Calculated properties

ωB97X-D3(BJ) predicts that gaseous Si(SiH3)Cl⁻ (doublet, anion of: chloro(silyl)silicon) has an internuclear separation R(Si–Si) of 2.350 Å, a center-to-ligand Si-Cl separation of 2.227 Å and a Cl-Si-Si angle (at the central atom) of 92 degrees. DD-r2SCAN gives the point defect P$_{Zn}$ in ZnO (energetically preferred configuration in each charge state) (remark: not checked against measurements) a lowest principal value of the defect elastic dipole, q = +3, Fermi energy at the valence-band maximum (expansion positive) of 8.0 eV, a middle of the three eigenvalues of the elastic dipole P, charge state q = +3, Fermi level pinned at the VBM, P > 0 for expansion of 11.2 eV and a most positive principal value of the elastic dipole tensor for charge state +3, Fermi level pinned at the VBM (positive for an expansive defect) of 11.2 eV. HISS gives near-interface H interstitial in Si$_{4}$O$_{5}$N$_{2}$/Si(001) (0.9 Å into the Si from interface 1, bonded to 1 N at charge +1, bonded to 1 Si at charge -1, Fermi level at the VBM of Si, against H2 molecules) (remark: one site in one model; its depth differs with its charge; not checked against measurements) a defect formation energy E$_{f}$ for q = +1 of -0.41 eV. r2SCAN with HSE06 band edges predicts that Sn on Y's site in rhombohedral YOF [R-3m] (with chemical potentials relative to the elements of 0 eV for Sn and 0 eV for Y) (remark: not checked against measurements) has a ΔE$_{f}$(q = +1) with the Fermi energy at the VBM of 3.59 eV, a ΔE$_{f}$(q = 0) with the Fermi energy at the VBM of 7.34 eV, a ΔE$_{f}$(q = -1) with the Fermi energy at the VBM of 10.90 eV and a defect formation energy at mid-gap of 6.91 eV.